DFT results

At the DFT (PBEsol) level, LiVPtZn in F-43m shows a bulk modulus of 158 GPa.